DFT results

r2SCAN meta-GGA predicts that the bound O–vacancy pair, with the vacancy on the N site, in tetragonal TiTaN2 [I41/amd] (remark: not checked against measurements; the real crystal is probably full of vacancies, unlike this ideal one) has a log10 of the vacancy-to-host-atom ratio at which half of the oxygen is trapped at 100 °C of -54.6, a log10 of the vacancy-to-host-atom ratio at which half of the oxygen is trapped at 400 °C of -30.6 and a log10 of the vacancy-to-host-atom ratio at which half of the oxygen is trapped at 800 °C of -19.5. r2SCAN meta-GGA gives the bound O–vacancy pair, with the vacancy on the Ti site, in tetragonal Ti2CN [I41/amd] (remark: not checked against measurements; the lowest interstitial has a host atom off its site, which may take a high barrier to reach; in the undisturbed crystal it would dissolve less, bind to vacancies much more strongly and perhaps move faster) a log10 of the vacancy-to-host-atom ratio at which half of the oxygen is trapped at 100 °C of -55.8, a log10 of the vacancy-to-host-atom ratio at which half of the oxygen is trapped at 400 °C of -30.9 and a log10 of the vacancy-to-host-atom ratio at which half of the oxygen is trapped at 800 °C of -19.4. PBEsol on rescaled r2SCAN geometries predicts that the bound O–vacancy pair, with the vacancy on the N site, in orthorhombic molybdenum mononitride [Pnma] (remark: not checked against measurements; the lowest interstitial has a host atom off its site, which may take a high barrier to reach; in the undisturbed crystal it would dissolve less, bind to vacancies much more strongly and perhaps move faster) has a log10 of the vacancy-to-host-atom ratio at which half of the oxygen is trapped at 100 °C of -56.2, a log10 of the vacancy-to-host-atom ratio at which half of the oxygen is trapped at 400 °C of -31.1 and a log10 of the vacancy-to-host-atom ratio at which half of the oxygen is trapped at 800 °C of -19.5. RPBE on rescaled r2SCAN geometries gives the bound O–vacancy pair, with the vacancy on the C site, in hexagonal titanium silicon carbide [P63/mmc] (remark: not checked against measurements; the lowest interstitial has a host atom off its site, which may take a high barrier to reach) a log10 of the vacancy-to-host-atom ratio at which half of the oxygen is trapped at 100 °C of -41.4, a log10 of the vacancy-to-host-atom ratio at which half of the oxygen is trapped at 400 °C of -22.9 and a log10 of the vacancy-to-host-atom ratio at which half of the oxygen is trapped at 800 °C of -14.3.